First-principles data

Task: estimate the HSE result for a neutral Rh vacancy (10-fold site) in HfRhSn [P-62c] (36-atom cell, from the pure elements) (remark: doubtful: it includes the strain energy of another functional's geometry).
Answer: defect formation energy 3.28 eV

Task: estimate the GGA-PBEsol result for neutral carbon on the nitrogen site in ordered Hf1.5Zr1.5C2N [P-3m1, #164] (36-atom simulation cell, with respect to the elemental phases).
Answer: defect formation energy 2.02 eV

Task: estimate the SCAN+rVV10 result for neutral gold on the zirconium site (13-fold site) in Sn2AuZr6 [P31m, #157] (27-atom simulation cell, with respect to the elemental phases) (remark: doubtful: it includes the strain energy of another functional's geometry).
Answer: defect formation energy 1.40 eV

Task: estimate the GGA-PBEsol result for a neutral oxygen interstitial in Hf3ScN2 [P-3m1, #164] (36-atom simulation cell, with respect to the elemental phases).
Answer: defect formation energy -5.25 eV